Computed values

## bare cubic TaN(100), distorted, surface Ta atom (bonded to 3 N, and to N and F of the adsorbate; 0.3 Å above the adsorbate-free surface's top heavy atom) beside reacted NF3 (split into N (on Ta) and 3 × F (on Ta)), coverage 0.65 per nm²
r²SCAN ΔSCF on r²SCAN+rVV10 geometries results
remark: its lab check passed, but had no case like this; the thin slab distorts; the surface is metastable, as it has a lower form; the slab is probably too thin, so it may be 0.4 eV off; other products may be lower
tantalum 4f7/2 core-electron binding energy shift (ΔCEBE) from the same level in the substrate: 0.98 eV
initial-state term of ΔEB(Ta 4f7/2) relative to the substrate line: 0.24 eV
ΔBE_final(Ta 4f7/2) vs. substrate peak: 0.74 eV

## dried amorphous SiO2 surface with strained, exposed Si and a free OH density of 1.4 nm⁻², Ta atom (in Cl5Ta; bonded to 5 Cl, and to O of the surface) of reacted TaCl5 (inserted into a surface Si-O bond), surface coverage 0.69 nm⁻²
HSE06 ΔSCF on r²SCAN+rVV10 geometries results
remark: not checked against measurements; one small patch, and a learned potential made the glass; the surface is metastable, as it has a lower form; other products may be lower; less sure for a transition metal in a compound
Ta 4f7/2 binding energy shift relative to Ta bonded to 5 Cl in gas-phase TaCl5: -1.02 eV

## bare Mo(110), Ta atom (bonded to 5 N, and to 4 Mo of the surface) of intact adsorbed Ta(NMe2)5, coverage 0.89 per nm²
r²SCAN ΔSCF on r²SCAN+rVV10 geometries results
remark: not checked against measurements; partly dissociated, with a bond stretched by over 18%; at best metastable, as a reacted form is lower; less sure for a transition metal in a compound
core-level Ta 4f7/2 binding-energy shift (relative to Ta bonded to 5 N in gaseous Ta(NMe2)5, after adding the adsorbate-free surface's work function): -0.91 eV
initial-state part of the Ta 4f7/2 shift (relative to Ta bonded to 5 N in gaseous Ta(NMe2)5, after adding the adsorbate-free surface's work function): 1.72 eV
final-state (screening) part of the Ta 4f7/2 shift (relative to Ta bonded to 5 N in gaseous Ta(NMe2)5, after adding the adsorbate-free surface's work function): -2.63 eV

## clean (110)-oriented RuAl surface, Ta atom (bonded to 5 Cl, and to Al of the surface) of intact adsorbed TaCl5, surface coverage 1.00 nm⁻²
r²SCAN ΔSCF on r²SCAN+rVV10 geometries results
remark: not checked against measurements; at best metastable, as a reacted form is lower; less sure for a transition metal in a compound
Ta 4f7/2 binding energy shift relative to Ta bonded to 5 Cl in gas-phase TaCl5, with the work function of the adsorbate-free surface added: -4.61 eV
Ta 4f7/2 binding-energy shift excluding final-state relaxation, with the pre-adsorption surface work function added (reference: Ta bonded to 5 Cl in gas-phase TaCl5): -1.39 eV
final-state (FS) term of the Ta 4f7/2 CLS (ref. Ta bound to 5 Cl in TaCl5 gas, adsorbate-free surface WF added): -3.22 eV

## HfO2(-111) (monoclinic, hydroxylated, 2.3 terminal OH nm⁻² + 2.3 bridging OH nm⁻²), Ta atom (bonded to 5 Cl, and to O of the surface) of intact adsorbed TaCl5, surface coverage 0.76 nm⁻²
PBEsol ΔSCF on r²SCAN+rVV10 geometries results
remark: not checked against measurements; a bond of the surface opens; less sure, as electrons probably drifted into a level that the hole pulls down; less sure for a transition metal in a compound
Ta 4f7/2 binding energy shift relative to Ta bonded to 5 Cl in gas-phase TaCl5: -1.96 eV

## clean amorphous InGaZnO4 surface, Ta atom (bonded to 5 Cl, and to O of the surface) of intact adsorbed TaCl5, surface coverage 0.86 nm⁻²
r²SCAN ΔSCF on r²SCAN+rVV10 geometries results
remark: not checked against measurements; one small patch, and a learned potential made the glass; partly dissociated, with a bond stretched by over 18%; a bond of the surface opens; less sure, as electrons probably drifted into a level that the hole pulls down; less sure for a transition metal in a compound
Ta 4f7/2 binding energy shift relative to Ta bonded to 5 Cl in gas-phase TaCl5: -1.08 eV
Ta 4f7/2 final-state shift (screening part only) vs. Ta bonded to 5 Cl in TaCl5(g): -0.97 eV

## amorphous Al2O3 with a surface OH density of 7.2 nm⁻², Ta atom (in C10H31N5Ta; bonded to 5 N, and to O of the surface) of reacted Ta(NMe2)5 (turned into C10H31N5Ta (with H from the slab, on O)), surface coverage 0.45 nm⁻²
HSE06 ΔSCF on r²SCAN+rVV10 geometries results
remark: not checked against measurements; one small patch, and a learned potential made the glass; the surface is metastable, as it has a lower form; other products may be lower; less sure for a transition metal in a compound
core-level Ta 4f7/2 binding-energy shift (relative to Ta bonded to 5 N in gaseous Ta(NMe2)5): 0.50 eV